Calculations on Ag$_{2}$As$_{4}$Sr$_{3}$Zn$_{2}$ [P-3m1] with PET-MAD-S 1.6 (machine-learned potential) yield an isotropic shear modulus μ (Hill approximation) of 31.86 GPa, a Hill Young's modulus E$_{H}$ of 80.04 GPa, an elastic stiffness c11 of 114.6 GPa, an elastic stiffness c12 of 35.93 GPa, an elastic stiffness c13 of 29.75 GPa and an elastic stiffness c33 of 80.61 GPa. With DFT-HSE06, we obtain for As$_{2}$Nb$_{2}$P [Cm] (in the Mo$_{2}$As$_{2}$P lattice) a computed bandgap energy of 0.00 eV.